Calculations on splitting of chemisorbed Rh(CH$_2$CHCHCH) into a rhodium adatom and adsorbed CH$_2$CHCHCH on Rh(100) with rev-vdW-DF2 yield a rhodium-carbon distance in the activated complex (bond being broken) of 3.21 angstrom, an absolute value of the transition-state imaginary frequency, frozen slab of 119 cm-1, a Bader charge on the adsorbate in the transition state (net) of -0.37 e and a zero-point energy correction to the forward activation energy of -0.01 eV.
Calculations on an Al atom (bonded to 5 O at 1.85 to 1.91 Å; 2.4 Å from the defect's centre; 0.7 Å into the amorphous Al2O3 from the interface) at an O vacancy (charge +2; 0.4 Å into the amorphous Al2O3 from the interface) in a stack of a-Al$_2$O$_3$-coated a-In$_3$GaZn$_2$O$_8$ with HSE06 ΔSCF (remark: atoms' shifts narrowly missed their lab check; one small model of the interface; includes a wider rearrangement of the stack; the frozen core made Al's shifts 12% off in test molecules) yield a XPS binding-energy shift of Al 2p from the same atom's defect-free value of 0.54 eV.
Calculations on an O atom (bonded to 4 Zn; to 3 Zn without the defect; 3.49 Å from the defect) at interstitial H (charge -1; as a hydroxyl; nearest metals Zn at 2.5 Å, Zn at 2.7 Å, Zn at 2.8 Å, Zn at 2.8 Å and Ga at 3.0 Å) in amorphous In-Ga-Zn-O (In:Ga:Zn = 1:1:4) with LAK on r2SCAN geometries (remark: such values missed their lab check; a learned potential made the glass; metals trap two of the electrons, and in HSE06 such forms are almost never as stable as charge +1) yield a C_Q (e²qQ/h) of ¹⁷O of -1.15 MHz.
Calculations on migration of the boron interstitial in Al$_2$Au (Fm-3m) (stable configuration: substitutional B on the Au sublattice plus the ejected Au atom) with r2SCAN + harmonic transition-state theory (remark: not checked against measurements; the lowest interstitial has a host atom off its site, which may take a high barrier to reach; the barrier differs much at the rougher settings that chose the path; most of the impurity would be trapped at vacancies, so a measured diffusivity would be lower) yield a common logarithm of the diffusion constant in m² s⁻¹ at 100 °C of -13.9, a common logarithm of the diffusion constant in m² s⁻¹ at 400 °C of -10.4, a common logarithm of the diffusion constant in m² s⁻¹ at 800 °C of -8.9, an apparent activation energy of the diffusion coefficient at 400 °C of 0.56 eV and a common logarithm of the diffusion frequency factor D₀ in m²/s at 400 °C of -6.2.